HSE06 gives YFeIrSi2 in I-4m2 (remark: doubtful: it includes the strain energy of another functional's geometry) an energy of formation of -0.78 eV/atom.